First-principles data

## CaNi2Al3 (Cmcm)
DFT-r2SCAN results
dip position in the reflection spectrum: 550 nm
R at the reflectance dip: 44 %